First-principles data

## Pb2Ga2S5 (space group Pna21)
r²SCAN results
net spin moment: 0.00 Bohr magnetons per atom

## Cd₂AsI (space group #33)
r²SCAN+rVV10 results
net spin moment: 0.00 Bohr magnetons per atom

## GaSb₃Te₆ (space group #160)
HSE06+D3 results
net spin moment: 0.00 Bohr magnetons per atom

## Pb₃(BO₃)₂ (space group #12)
HSE06 results
net spin moment: 0.00 Bohr magnetons per atom

## Ca₃PdZn₂ (space group #62)
r²SCAN results
net spin moment: 0.00 Bohr magnetons per atom

## InGeO₃ (space group #162)
HSEsol results
net spin moment: 0.00 Bohr magnetons per atom

## tellurium(IV) fluoride (TeF₄) (space group #19)
r²SCAN+D4 results
net spin moment: 0.00 Bohr magnetons per atom

## La2Be2O5 (space group C2/c)
HSE06 results
net spin moment: 0.00 Bohr magnetons per atom